First-principles data

| Crystal | Space group | Case | Method | Remark | Result |
|---|---|---|---|---|---|
| Cd3BeS2Te2 | P3m1 | at 6 GPa | DFT-r2SCAN | without LO-TO splitting | highest phonon wavenumber at q = 0 (without LO–TO splitting) 609 cm^-1 |
| K<sub>2</sub>HfH<sub>6</sub> | No. 189 | +0.5% isotropic strain within the (0001) plane | DFT-r2SCAN | - | calculated direct gap E<sub>g</sub>,dir 4.541 eV |
| Au2SnSb | R-3m | -0.75% biaxial strain in the (11-20) plane | DFT-r2SCAN | - | average DOS within approximately ±0.2 eV of the Fermi level 0.447 states/eV per atom; Fermi velocity averaged over the Fermi surface 10.46 10⁵ m/s; E<sub>strained</sub> − E<sub>unstrained</sub> 0.785 meV/atom; mean in-plane stress (negative in compression) -0.800 GPa |
| Ga<sub>2</sub>Al<sub>2</sub>PSb<sub>2</sub>As | No. 5 | - | PET-OMat-S (machine-learned potential) | - | aggregate compressional wave velocity V<sub>P</sub> 4.874 km/s; polycrystalline transverse sound velocity 2.830 km/s; Θ<sub>D</sub> (elastic) 316.2 K |
| SrLa<sub>2</sub>TiO<sub>6</sub> | No. 148 | - | r²SCANh | - | calculated E<sub>gap</sub> 4.52 eV |
| CsKP2O4 | C2 | - | r²SCANh | - | calculated direct gap E<sub>g</sub>,dir 3.944 eV |
| CaSnO3 | Cmcm | - | PBEsol+D3 | - | relative energy vs. the R-3 polymorph 1.14 meV/atom |
| ZrAuIn | No. 216 | -2.25% isotropic strain within the (111) plane | vdW-DF3-opt2 | - | E<sub>strained</sub> − E<sub>unstrained</sub> 15.79 meV/atom; mean in-plane stress (negative in compression) -5.075 GPa |
| KICl | No. 1 | - | DFT-PBEsol | - | calculated E<sub>gap</sub> 1.89 eV |
| ZnCd3O4 | Pm-3m | - | DFT-PBEsol | - | enthalpy of formation -1.07 eV atom⁻¹ |
| HgZn<sub>5</sub>S<sub>4</sub>Te<sub>2</sub> | No. 146 | shear strain of +3% between the [11-20] and [0001] directions | DFT-r2SCAN | - | calculated E<sub>gap</sub> 0.97 eV |
| In2AlGaS2Te2 | Pm | - | vdW-DF3-opt1 | - | mean atomic volume 25.6 Å³ per atom |